MACE-MPA-0 (machine-learned potential) gives the (110) surface of ordered W0.4Mo0.6 (C2/m, #12) (12.6 Å thick film) an E_surf of 3.40 J m-2.